DFT results

Compound  Space group  Case  experiment  Theory  Density of states within about 0.2 eV of the Fermi level [states/eV per atom]  Mean Fermi velocity [10⁵ m/s]  Spin polarisation near the Fermi level [%]  Largest spin moment on one atom [μB]
tetragonal RhNi₂Cr  P4/mmm  -  -  TM  1.214  2.491  59.41  2.238
rhombohedral CoPt  R3̄m  in the unit cell of PtRu  unstrained CoPt (CuAuI type, P4/mmm): ordered moment = 1.6 μB (for Co, ordered)  PBEsol  1.125  3.815  -66.00  2.007